- bare Ru(10-10), reaction Hf(NMe2)4 → C8H23HfN4* + H* (by C-H scission; Hf(NMe2)4 = tetrakis(dimethylamido)hafnium), 0.92 nm² cell: optB88-vdW//r2SCAN+rVV10 (remark: r2SCAN+rVV10 missed its lab check on barriers; crowded by its periodic images; its electronic state is in doubt; r2SCAN+rVV10's magnetism here may be an artefact) reaction barrier from the adsorbed state 0.33 eV, transition-state energy referenced to the reactants at infinite separation -3.81 eV
- amorphous Si3N4 with 4.3 NH2 and 4.3 NH per nm², reaction N-H* + CCTBA → N-Co2(CO)6(C6H10·H)* (with further changes of bonds; CCTBA = dicobalt hexacarbonyl tert-butylacetylene), 1.16 nm² cell: rev-vdW-DF2//r2SCAN+rVV10 (remark: r2SCAN+rVV10 missed its lab check on barriers; a higher saddle may lie on the way; a lower path may exist; a lower, reacted state exists; its edge-sharing tetrahedra may be unusually reactive; one patch of a glass that a learned potential made; the slab has a lower form) reaction barrier from the adsorbed state 2.26 eV
- amorphous Al<sub>2</sub>O<sub>3</sub> with 7.2 × 10¹⁴ F atoms/cm², reaction Ru(EtCp)2 → Ru(EtCp)* + EtCp* (Ru(EtCp)2 = bis(ethylcyclopentadienyl)ruthenium), slab cell with a surface area of 1.11 nm²: HSE06-D3(BJ)//r2SCAN+rVV10 (remark: r2SCAN+rVV10 missed its lab check on barriers; an unconfirmed saddle; crowded by its periodic images; one patch of a glass that a learned potential made; the saddle may be that of another motion; the slab has a lower form) reaction barrier from the adsorbed state 3.54 eV, transition-state energy referenced to the reactants at infinite separation 2.16 eV
- amorphous WO3 with 4.1 OH per nm² (a model of tungsten's native oxide), carrying the product of Ru(PhEt)(Et-chd) → Ru(PhEt)* + Et-chd, reaction Ru(PhEt)* + H2 → Ru(H2)* + PhEt, slab cell with a surface area of 1.46 nm²: rev-vdW-DF2//r2SCAN+rVV10 (remark: not checked against measurements; a lower path may exist; a spin crossing wasn't calculated; its electronic state is in doubt; one patch of a glass that a learned potential made; the precursor's own reaction is doubtful; the products lie above the transition state; the saddle covers only an earlier part of the step) reaction barrier from the adsorbed state 0.47 eV, transition-state energy referenced to the reactants at infinite separation 0.36 eV